First-principles data

We ran DFT (PBEsol) on FeNi7 in Fm-3m and found that its mean spin polarisation of a current that phonons alone scatter is 87 %, its largest spin polarisation along any direction of a current that phonons alone scatter is 87 %, its size of the mean spin polarisation of a current that phonons alone scatter is 87 % and its phonon-limited resistivity at 300 K along the best direction is 2.03 μΩ cm.
When FeCo8 in I4/mmm is calculated with DFT (PBEsol), the mean spin polarisation of a current that phonons alone scatter is 93 %, the largest spin polarisation along any direction of a current that phonons alone scatter is 94 %, the size of the mean spin polarisation of a current that phonons alone scatter is 93 % and the phonon-limited resistivity at 300 K along the best direction is 2.38 μΩ cm.
When Cu2MnSe4 in Imma is calculated with DFT (PBEsol), the mean spin polarisation of a current that phonons alone scatter is 14 %, the largest spin polarisation along any direction of a current that phonons alone scatter is 24 %, the size of the mean spin polarisation of a current that phonons alone scatter is 14 % and the phonon-limited resistivity at 300 K along the best direction is 49.20 μΩ cm.
When MnFe6Co2 in C2/m is calculated with DFT (PBEsol), the mean spin polarisation of a current that phonons alone scatter is -2 %, the largest spin polarisation along any direction of a current that phonons alone scatter is 15 %, the size of the mean spin polarisation of a current that phonons alone scatter is 2 % and the phonon-limited resistivity at 300 K along the best direction is 16.48 μΩ cm.